Y4ZnC2Bi (P-6m2), Zr_Y center (site 2 of 2), 1 out of 16 / r2SCAN meta-GGA / a-axis lattice constant: 3.636 angstrom / length of lattice vector c: 15.18 angstrom / mean dopant–neighbour distance over the 3 closest atoms: 2.273 angstrom / volume change per atom: -0.928 %
VOBr2 (Immm), 2D sheet, 2L / DFT-LDA / density of states within about 0.2 eV of the Fermi energy: 0.516 states/eV per atom / spin polarisation near the Fermi level: 99.84 % / max. atomic spin moment m_s: 1.194 μ_B
ordered Sc0.25In0.25Al0.5N(010) surface (C2/m), film thickness 7.6 Å / TM (remark: doubtful: it includes the strain energy of another functional's geometry) / surface energy γ: 2.62 J/m^2
Mg2YPd4Al (R-3m) / vdW-DF2 / computed band gap E_g: 0.00 eV
RhPt2Ni2Al5 (P4/mmm) / PET-OMat-S (machine-learned potential) (remark: without LO-TO splitting) / highest Γ-point phonon frequency: 369 cm-1
CoNi2Sn4(110) surface (C2/m), film thickness 7.6 Å / HSEsol+SOC / WF: 4.59 eV
Fe2NiB(010) surface (Pnma), film thickness 9.8 Å / DFT (PBEsol) / magnetization M: 1.14 μB/atom
AlInGa4SeS5 (Cm) / PBEsol+D3(BJ) (remark: doubtful: it includes the strain energy of another functional's geometry) / ΔE_f: -0.67 eV per atom
La2NiGa6(111) surface (Fm-3m), film thickness 5.1 Å / HSE06 hybrid DFT (remark: doubtful: it includes the strain energy of another functional's geometry) / surface energy γ: 1.11 J/m^2
Ba8Au5Ag (I-4), V_Ba (q = 0) center (next to 1 Ag and 2 Au), periodic cell with 28 atoms / r2SCAN meta-GGA / density of states within about 0.4 eV of the Fermi energy: 0.751 states/eV per atom
SrCuAs (P63/mmc), Pb_Cu center, 1 out of 8 / TASK / computed occupied-unoccupied gap: 0.000 eV
ordered Ba0.5Sr0.5TlI3 (R3), Ba_Tl (q = 0) center (site 2 of 2), periodic cell with 30 atoms / DFT (PBEsol) / total spin moment per cell: 1 μ_B / max. atomic spin moment m_s: 0.276 μ_B
Ba3Pt4Sn4 (I-42m), La substituting for Ba, 1 in 9 / vdW-DF / density of states within about 0.4 eV of the Fermi energy: 0.616 states/eV per atom
CdHg7Te8 (Cm), Se substituting for Te (site 3 of 8), 1 in 24 / r2SCAN meta-GGA / ΔE_sub: -0.05 eV
MgPd2Ga (Fm-3m), (110) surface, 6.5 Å film / DFT (PBEsol) / surface energy γ: 1.18 J/m^2
Rb2NaMnO4(010) surface (P21/m), film thickness 11.9 Å / HSE06 hybrid DFT / max. atomic spin moment m_s: 1.637 μ_B
HfCu4Al (F-43m), Ni_Cu center, 1 out of 16 / DFT (PBEsol) / density of states within about 0.4 eV of the Fermi energy: 0.396 states/eV per atom
ordered HfPtZn0.5Cd0.5 (P-1) / r2SCAN meta-GGA / density ρ: 14.40 g cm⁻³ / average nearest-neighbor distance: 2.727 angstrom / average distance between Zn and its 12 nearest neighbours: 2.917 angstrom / average distance between Cd and its 12 nearest neighbours: 2.959 angstrom
SrPt2CuSi2 (P-3m1), (10-10) surface, 3.6 Å film / HSE06 hybrid DFT (remark: doubtful) / WF: 4.29 eV
Rh4Cu(110) surface (I4/m), film thickness 8.4 Å / r2SCAN meta-GGA / density of states within about 0.2 eV of the Fermi energy: 1.516 states/eV per atom
Cs2TlVSe4 (I-42m) / HSE06 hybrid DFT / a-axis lattice constant: 8.663 angstrom / length of lattice vector c: 7.828 angstrom / density ρ: 4.731 g cm⁻³ / average nearest-neighbor distance: 2.706 angstrom / smallest interatomic separation: 2.273 angstrom
Ti3TaNb, thin (110)-oriented layer, thickness: approx. 10 Å, indexing: ordered cell, substitution: Sc for outermost Nb / DFT (PBEsol) / average nearest-neighbor distance: 2.691 angstrom / distance between the outermost atomic planes: 9.072 angstrom / nearest-neighbour separation between a substitutional atom and the host film: 2.867 angstrom
HfZr2Zn3 (P4/mmm), neutral Zr-on-Hf antisite, 24-atom cell, from the pure elements / SevenNet-l3i5 (machine-learned potential) (remark: doubtful: it relaxed to a cell whose proportions differ from the given one's by over 8%) / E_form: -0.15 eV
MnGa2S3Te (P1), Ga_Te (q = 0) center, supercell size: 35 atoms, reference: pure elements / DFT-LDA (remark: doubtful: it includes the strain energy of another functional's geometry) / E_form: 1.71 eV
CsLiMgS2 (C2/m), Te substituting for S (5-fold site), 1 in 12 / evGW0@r²SCAN / computed width of the largest electronic gap close to E_F: 4.333 eV / computed occupied-unoccupied gap: 4.333 eV
delafossite LaCuO2, Be_Cu center, 12.5% Be substitution / HSE06 hybrid DFT (remark: doubtful: the moment doesn't fit the electron count, so bands are partly filled on this k-mesh) / computed width of the largest electronic gap close to E_F: 3.586 eV / computed occupied-unoccupied gap: 0.000 eV / total spin moment per cell: 0.750 μ_B / max. atomic spin moment m_s: 0.015 μ_B
Ir2RhAl8(001) surface (Immm), film thickness 17.1 Å / HSE12s / WF: 4.76 eV
BaRhIrSn2 (P4/nmm) / r²SCAN+SOC / density of states within about 0.4 eV of the Fermi energy: 0.633 states/eV per atom
U2Co3Si(10-10) surface (P63/mmc), film thickness 13.1 Å / DFT-LDA / density of states within about 0.2 eV of the Fermi energy: 1.732 states/eV per atom / spin polarisation near the Fermi level: 9.33 % / max. atomic spin moment m_s: 1.113 μ_B
ZnInGa3 (P1), Cd_Zn center, 1 out of 5 / SCAN+rVV10 / density of states within about 0.4 eV of the Fermi energy: 0.334 states/eV per atom
NdIrP (I41md) / PBEsol+SOC / magnetization M: 1.04 μB/atom
V2CoNi2Si4(100) surface (I4mm), film thickness 3.8 Å / DFT (PBEsol) / average nearest-neighbor distance: 2.198 angstrom / film thickness measured between the outermost atomic centers: 2.172 angstrom / smallest interatomic separation: 2.039 angstrom